Computed values

Si_3≡Si• defect near the interface of the HfO2/SiO2/Si(001) stack, 0.6 Å into the Si from interface 4, the lower (001) face of Si against SiO2, total charge 0, reaction: Si• + HF → Si-F + H by r²SCAN+rVV10 (remark: one path at one site in one model; the released atom ends up bonded, not free; the reactants have a lower arrangement; not checked against measurements) -> barrier for the forward reaction 1.33 eV, ΔE = E_final − E_initial -0.03 eV
an N dangling bond (backed by two Ga and one Al) near the interface of Al2O3 on Al0.25Ga0.75N(0001), 1.1 Å into the Al0.25Ga0.75N from interface 2, the N face, (000-1), of Al0.25Ga0.75N against Al2O3, total charge +1, reaction: among the atoms of N-H + H on an anion, a step that breaks N-H and O-H and forms N-H and O-H by DFT (r2SCAN) (remark: one path at one site in one model; a more direct path may be much lower; more than one step, with one saddle converged; not checked against measurements) -> barrier for the forward reaction 0.72 eV, ETS − EFS 0.72 eV
a Si dangling bond (backed by three C) near the interface of SiO2 on 4H-SiC(11-20), 0.8 Å into the 4H-SiC from interface 1, total charge 0, reaction: Si• + H2 → Si-H + H by hybrid DFT (HSE06) (remark: one path at one site in one model; this method missed its lab check) -> barrier for the forward reaction 0.70 eV, ETS − EFS 0.07 eV, ΔE = E_final − E_initial 0.63 eV
regular O atom near the interface of amorphous Al2O3 on ZnO(11-20), 3.1 Å into the amorphous Al2O3 from interface 1, total charge +1, reaction: O-H → H on another O, sought towards the channel's middle by hybrid DFT (HSE06) (remark: one path at one site in one model; not checked against measurements) -> barrier for the forward reaction 1.15 eV, ETS − EFS 0.76 eV, ΔE = E_final − E_initial 0.38 eV
a-HfO2/a-InGaZn4O7 interface with a nearby oxygen vacancy, 0.9 Å into the amorphous InGaZn4O7 from interface 2, total charge +1, reaction: H in the O vacancy → the vacancy + H on a nearby anion by HISS (remark: one path at one site in one model; not checked against measurements) -> barrier for the forward reaction 1.37 eV, ETS − EFS 1.36 eV, ΔE = E_final − E_initial 0.01 eV
a Ge dangling bond (backed by three Ge) near the interface of GeO2 on Ge(001), 1.5 Å into the Ge from interface 2, total charge 0, reaction: Ge• + H2 → Ge-H + H by hybrid DFT (HSE06) (remark: one path at one site in one model; the released atom ends up bonded, not free; more than one step, with one saddle converged; not checked against measurements) -> barrier for the forward reaction 1.35 eV
near-interface regular Ga–O bond, a-Al2O3 on a-In3GaZn2O8, 0.4 Å into the amorphous Al2O3 from interface 1, total charge 0, reaction: Ga-O + NH3 → Ga-NH2 + H-O by DFT (r2SCAN) (remark: one path at one site in one model; a doubtful saddle; no saddle lies above both ends; not checked against measurements) -> barrier for the forward reaction 1.50 eV
an N vacancy near the interface of amorphous Al2O3 on amorphous Si3N4, 0.3 Å into the amorphous Si3N4 from interface 1, total charge +2, reaction: H in the N vacancy → the vacancy + H on a nearby anion by HISS (remark: one path at one site in one model; not checked against measurements) -> barrier for the forward reaction 1.40 eV, ETS − EFS 3.04 eV, ΔE = E_final − E_initial -1.64 eV
near-interface regular Hf–O bond, a-HfO2 on a-InGa3Zn2O8, 3.0 Å into the amorphous HfO2 from interface 1, total charge 0, reaction: Hf-O + H2 → Hf-H + H-O by HISS (remark: one path at one site in one model; the reactants have a lower arrangement; not checked against measurements) -> barrier for the forward reaction 0.44 eV
SiO2 on Si0.75Ge0.25(001) pseudomorphic to Si, Si dangling bond (backed by two Si and one Ge, a centre of the Pb family) near the interface, 0.9 Å into the Si0.75Ge0.25 from interface 1, total charge 0, reaction: Si-H + HCl → Si-Cl + H2 by HISS (remark: one path at one site in one model; not checked against measurements) -> barrier for the forward reaction 1.08 eV, ETS − EFS 1.86 eV, ΔE = E_final − E_initial -0.77 eV
an O vacancy near the interface of Al2O3 on GaN(0001), 0.8 Å into the amorphous Al2O3 from interface 1, the Ga face, (0001), of GaN against Al2O3, total charge +1, reaction: H in the O vacancy → the vacancy + H on a nearby anion by HISS (remark: one path at one site in one model; not checked against measurements) -> barrier for the forward reaction 2.60 eV
regular O site near the interface between amorphous InGaZnO4 and amorphous HfO2 on top of it, 1.8 Å into the amorphous HfO2 from interface 2, total charge +1, reaction: O-H → H on another O, sought towards the channel's middle by hybrid DFT (HSE06) (remark: one path at one site in one model; not checked against measurements) -> barrier for the forward reaction 0.85 eV
a Ga dangling bond (backed by three N) near the interface of Si3N4 on GaN(1-100), 0.7 Å into the GaN from interface 1, total charge 0, reaction: Ga• + H2 → Ga-H + H by DFT (r2SCAN) (remark: one path at one site in one model; a doubtful saddle; no saddle lies above both ends; not checked against measurements) -> barrier for the forward reaction 1.09 eV
near-interface regular Si–O bond, a-SiO2 on a-InGaZnO4, 0.1 Å into the amorphous InGaZnO4 from interface 2, total charge 0, reaction: Si-O + HF → Si-F + H-O by hybrid DFT (HSE06) (remark: one path at one site in one model; may include a change elsewhere in the stack; not checked against measurements) -> barrier for the forward reaction 1.42 eV, ETS − EFS 1.14 eV, ΔE = E_final − E_initial 0.28 eV
dangling bond on a Ga atom back-bonded to two As and one O, near the interface between Al2O3 and GaAs(001) terminated by Ga, 0.5 Å into the GaAs from interface 2, the lower cation-terminated (001) face of GaAs against Al2O3, total charge 0, reaction: Ga-H → bare Ga + H on a nearby anion by hybrid DFT (HSE06) (remark: one path at one site in one model; not checked against measurements) -> barrier for the forward reaction 1.50 eV, ETS − EFS 0.22 eV, ΔE = E_final − E_initial 1.27 eV
non-defect Si–Si bond near the interface of Si(001) covered by Si4O5N2, 1.0 Å into the Si from interface 1, total charge 0, reaction: among the atoms of Si-Si + HCl, a step that breaks Si-Si and Cl-H and forms Si-H, Si-Cl and Si-H by r²SCAN+rVV10 (remark: one path at one site in one model; a more direct path may be much lower; not checked against measurements) -> barrier for the forward reaction 1.03 eV, ETS − EFS 0.81 eV